DFT results

According to r2SCAN meta-GGA, a neutral Pd vacancy (site 3 of 5) in NbPd14Zn in P4/mmm (32-atom cell) has a mean density of states in a window of roughly ±0.4 eV centred on E_F of 0.944 states/eV per atom.
At the HSE12s level, hafnium sulfide (Hf2S) in P63/mmc shows a mean density of states in a window of roughly ±0.4 eV centred on E_F of 0.369 states/eV per atom.
According to revTPSS, As-site S in B8 AlAs (doped with 5.56% sulfur) (remark: doubtful) has a mean density of states in a window of roughly ±0.4 eV centred on E_F of 0.141 states/eV per atom.
According to HSE06 hybrid DFT, a neutral Zr antisite on the Co site (site 1 of 4) in Zr-Co-Ni compound Zr3Co8Ni in Cm (36-atom simulation cell) has a mean density of states in a window of roughly ±0.4 eV centred on E_F of 0.392 states/eV per atom, a spin polarisation in the vicinity of the Fermi level of 12.46 %, a net spin magnetisation per cell of 33.06 μ_B and a maximum atom-resolved spin moment of 1.942 μ_B.
At the BEEF-vdW level, BiPTe in Pnma shows a mean density of states in a window of roughly ±0.4 eV centred on E_F of 0.213 states/eV per atom.
According to r2SCAN+D3(BJ)-ATM, the Ba-Al-Sn compound Ba5Al5Sn in P-6m2 (remark: doubtful) has a mean density of states in a window of roughly ±0.4 eV centred on E_F of 0.369 states/eV per atom.
According to HSE06 hybrid DFT, neutral B at an interstitial site in V-Pt compound V2Pt3 in I4/mmm (25-atom simulation cell) has a mean density of states in a window of roughly ±0.4 eV centred on E_F of 0.526 states/eV per atom.
According to DFT (PBEsol), La2GaAl5 in Amm2 has a mean density of states in a window of roughly ±0.4 eV centred on E_F of 0.351 states/eV per atom.